* monoclinic NaOH in P21/m, +2% biaxial strain in the (001) plane: PBEsol strain energy per atom 2.162 meV per atom, mean biaxial stress (tension positive) 1.898 GPa
* Mg3 S5 Zn2 in Immm, No. 71, -2% uniaxial strain along [010]: PET-OMat-S (machine-learned potential) strain energy per atom 2.436 meV per atom, axial stress under uniaxial loading (tensile positive) -2.361 GPa
* natroxalate (NaCO2), -0.5% uniaxial strain along [010]: WC strain energy per atom 0.068 meV per atom, axial stress under uniaxial loading (tensile positive) -0.369 GPa
* As1 In2 P1 in R3m, No. 160, +3% biaxial strain in the (0001) plane: PET-OMat-S (machine-learned potential) strain energy per atom 17.43 meV per atom, mean biaxial stress (tension positive) 3.119 GPa
* Mn1 Ta1 Zr1 in Imma, No. 74, -2% biaxial strain in the (010) plane: PET-OMAD-S (machine-learned potential) strain energy per atom 11.23 meV per atom, mean biaxial stress (tension positive) -5.919 GPa
* Cd7 S6 Se1 in R3m, No. 160, -1% biaxial strain in the (0001) plane: PET-OMAD-S (machine-learned potential) strain energy per atom 1.513 meV per atom, mean biaxial stress (tension positive) -0.958 GPa
* Cd3 Mg3 O8 Zn2 in Pmm2, No. 25, +3% biaxial strain in the (001) plane: MACE-MPA-0 (machine-learned potential) strain energy per atom 14.41 meV per atom, mean biaxial stress (tension positive) 6.660 GPa
* Ge4 Si1 Sn3 in P3m1, No. 156, -3.6% biaxial strain in the (11-20) plane: optB88-vdW strain energy per atom 25.94 meV per atom, mean biaxial stress (tension positive) -4.154 GPa
* Co1 Fe2 Ni1 Pd2 in Amm2, No. 38, -1.5% uniaxial strain along [010]: PET-OMat-S (machine-learned potential) strain energy per atom 0.869 meV per atom, axial stress under uniaxial loading (tensile positive) -1.448 GPa
* As1 Te1 in Fm-3m, No. 225, +0.5% biaxial strain in the (111) plane: LDA strain energy per atom 0.182 meV per atom, mean biaxial stress (tension positive) 0.305 GPa
* Al1 Cd2 Nb1 S6 in R3, No. 146, +0.75% biaxial strain in the (11-20) plane: PBE strain energy per atom 0.504 meV per atom, mean biaxial stress (tension positive) 0.615 GPa
* C4 Ta3 W1 in C2/m, No. 12, +3% biaxial strain in the (001) plane: PET-OMAD-S (machine-learned potential) strain energy per atom 31.19 meV per atom, mean biaxial stress (tension positive) 15.17 GPa
* Cr1 Mo7 N8 in P3m1, No. 156, +2.4% biaxial strain in the (0001) plane: SevenNet-l3i5 (machine-learned potential) strain energy per atom 14.67 meV per atom, mean biaxial stress (tension positive) 9.451 GPa
* CdZnHg2Te4 in P-42m, +2% uniaxial strain along [001]: Stillinger-Weber (force field) strain energy per atom 1.464 meV per atom, axial stress under uniaxial loading (tensile positive) 0.733 GPa
* Ge1 Si1 Ta1 Ti1 in Pmmm, No. 47, -3% biaxial strain in the (001) plane: PBEsol strain energy per atom 17.92 meV per atom, mean biaxial stress (tension positive) -5.943 GPa
* Td-TaIrTe4, +2% biaxial strain in the (001) plane, other dimensions held: PBE+D3(BJ) strain energy per atom 8.511 meV per atom, mean biaxial stress (tension positive) 2.605 GPa
* La4Mn3FeSi4 in Pmm2, -3% biaxial strain in the (001) plane: PET-OMat-S (machine-learned potential) strain energy per atom 10.86 meV per atom, mean biaxial stress (tension positive) -3.095 GPa
* Pd1 Sn1 Zr1 in F-43m, No. 216, +1.5% biaxial strain in the (111) plane, other dimensions held: PBEsol strain energy per atom 8.598 meV per atom, mean biaxial stress (tension positive) 4.328 GPa
* 2H-SnS2, +1% uniaxial strain along [1-100]: PBEsol+D3 strain energy per atom 0.791 meV per atom, axial stress under uniaxial loading (tensile positive) 1.151 GPa
* Cd4 Ir1 Sr1 in Pmma, No. 51, +3% biaxial strain in the (001) plane, other dimensions held: PET-MAD-S 1.6 (machine-learned potential) strain energy per atom 14.20 meV per atom, mean biaxial stress (tension positive) 2.971 GPa
* SnGeSb4Se8 in Cm, +3% biaxial strain in the (010) plane: PBEsol strain energy per atom 8.992 meV per atom, mean biaxial stress (tension positive) 1.639 GPa
* Mo4SSe3Te4 in Pm, -2.4% uniaxial strain along [010]: r2SCAN+rVV10 strain energy per atom 6.624 meV per atom, axial stress under uniaxial loading (tensile positive) -3.893 GPa
* Al1 Ga2 N3 in Cmc21, No. 36, +3.6% uniaxial strain along [010], other dimensions held: WC strain energy per atom 14.94 meV per atom, axial stress under uniaxial loading (tensile positive) 11.59 GPa
* InGaAlSb3 in P3m1, +2.25% shear strain between [1-100] and [0001]: PBE strain energy per atom 1.077 meV per atom, σ_shear 0.480 GPa
* Fe5 Ni4 Pt3 in Pm, No. 6, -2.4% biaxial strain in the (001) plane: EAM (force field) strain energy per atom 12.78 meV per atom, mean biaxial stress (tension positive) -7.374 GPa
* F2 H1 Na1 in R-3m, No. 166, -3.6% uniaxial strain along [0001]: r2SCAN strain energy per atom 3.546 meV per atom, axial stress under uniaxial loading (tensile positive) -2.769 GPa
* Ge1 Si6 Sn5 in P3m1, No. 156, -1% biaxial strain in the (0001) plane: PET-OMat-S+D3(BJ) (machine-learned potential) strain energy per atom 1.971 meV per atom, mean biaxial stress (tension positive) -1.252 GPa
* VNbN2 in P-6m2, +3% biaxial strain in the (11-20) plane: PBEsol (remark: doubtful: it includes the strain energy of another functional's geometry) strain energy per atom 50.03 meV per atom
* D019 Fe3Sn in P63/mmc, +1% biaxial strain in the (0001) plane, other dimensions held: PET-OMat-S (machine-learned potential) strain energy per atom 2.295 meV per atom, mean biaxial stress (tension positive) 2.470 GPa
* Be5 O6 Zn1 in Cm, No. 8, +2% biaxial strain in the (001) plane: PBE strain energy per atom 7.408 meV per atom, mean biaxial stress (tension positive) 7.610 GPa
* Ca1 Ge1 Hg1 Sb2 in P-6m2, No. 187, -0.8% biaxial strain in the (0001) plane: PET-OMAD-S (machine-learned potential) strain energy per atom 0.957 meV per atom, mean biaxial stress (tension positive) -0.668 GPa
* NbTiV2Si4 in Pmmm, +2% biaxial strain in the (010) plane, other dimensions held: PBEsol (remark: doubtful) strain energy per atom 14.83 meV per atom